Calculated properties

Crystal, Space group, Theory, Formation energy from the elements [eV/atom]
Pt2S2SeTe, "P3m1, No. 156", rVV10, 0.04
BiGeSbTe4, I-4m2, LDA, -0.01